{"formula": "WPBr", "sg": "R3m, rhombohedral", "case": "isolated sheet, 5 layers", "xc": "PBE+D3(BJ)", "calculated energy gap [eV]": 0.00}
{"formula": "B1 MgSe", "case": "(001) surface plane, 16.3 Å film", "xc": "rSCAN", "E_surf [J/m2]": 0.38}
{"formula": "HfMoN2", "sg": "P-6m2, hexagonal", "case": "substitutional niobium on the hafnium site (NbHf), 1 in 9", "xc": "SCAN", "electronic density of states near the Fermi level (within about 0.4 eV) [states/eV per atom]": 0.272}
{"formula": "TiSi", "sg": "Cmmm, orthorhombic", "case": "(100) surface plane, 5.5 Å film", "xc": "PBE", "electronic density of states near the Fermi level (within about 0.2 eV) [states/eV per atom]": 0.953}
{"formula": "Mg2SiGeO6", "sg": "Cm, monoclinic", "xc": "MACE-MPA-0 (machine-learned potential)", "volume per atom [A^3/atom]": 10.0}
{"formula": "Cd2HgS2Te", "sg": "P3m1, trigonal", "case": "neutral missing cadmium atom (VCd) (next to 3 S and 1 Te), 24-atom cell", "xc": "PBEsol", "average outward relaxation of the first-neighbor shell around the defect [angstrom]": -0.144, "maximum host-atom displacement [angstrom]": 0.336}
{"formula": "Ge2Si3", "sg": "R-3m", "case": "neutral F interstitial, 30-atom cell", "xc": "PBEsol", "maximum host-atom displacement [angstrom]": 0.642}
{"formula": "InGaAsP", "sg": "Pmc2_1, orthorhombic", "case": "(010) surface plane, 21.5 Å film", "xc": "AM05", "remark": "doubtful: it includes the strain energy of another functional's geometry", "E_surf [J/m2]": 0.53}
{"formula": "hexagonal Li3Sb", "sg": "P63/mmc", "case": "Pb substituting for Li (9-fold site), 1 in 18", "xc": "PBEsol", "substitutional energy [eV]": 1.86}
{"formula": "ScGaAl2N4", "sg": "Pmm2, orthorhombic", "case": "substitutional cadmium on the aluminum site (CdAl) (site 3 of 4), 25% Cd", "xc": "PBE0", "calculated gap between the highest occupied and lowest unoccupied levels [eV]": 0.000}
{"formula": "CuAlCr4S8", "sg": "I-4m2, tetragonal", "case": "neutral missing chromium atom (VCr), 28-atom cell", "xc": "PBE", "total magnetization of the cell [Bohr magnetons]": 18, "maximum site-projected spin moment [Bohr magnetons]": 2.630}
{"formula": "WMoTe4", "sg": "P-6m2, hexagonal", "case": "substitutional selenium on the tellurium site (SeTe) (next to 3 Mo), 1 in 16", "xc": "SevenNet-l3i5 (machine-learned potential)", "remark": "doubtful: it includes the strain energy of another functional's geometry", "substitutional energy [eV]": -0.44}
{"formula": "NbW2Mo2", "sg": "I4mm, tetragonal", "case": "neutral missing niobium atom (VNb), 25-atom cell", "xc": "PBE", "average outward relaxation of the first-neighbor shell around the defect [angstrom]": -0.018, "maximum host-atom displacement [angstrom]": 0.021}
{"formula": "GeSc2SeTe3", "case": "neutral Ge vacancy in a sheet, 28-atom cell", "xc": "LDA", "remark": "doubtful", "electron work function [eV]": 5.82}
{"formula": "Ge4SSe2Te", "sg": "R3m", "case": "neutral Te interstitial, 32-atom cell", "xc": "PBE", "maximum host-atom displacement [angstrom]": 2.856}
{"formula": "MgCdCl4", "sg": "C2/m", "case": "sheet, 2 layers", "xc": "HSE06", "calculated energy gap [eV]": 5.56}